Simulation summary

Task: estimate the DFT-PBEsol result for zinc-blende GaP (F-43m) (+2% uniaxial strain along [110], other dimensions held).
Answer: lowest optical phonon at the zone centre (negative if imaginary) 344.0 cm⁻¹

Q: What does DFT-PBEsol give for rhombohedral ordered Sc₀.₅Al₀.₅N (#166) (uniaxial [11-20] strain of +2%)?
A: The lowest optical phonon at the zone centre (negative if imaginary) is 204.3 cm⁻¹.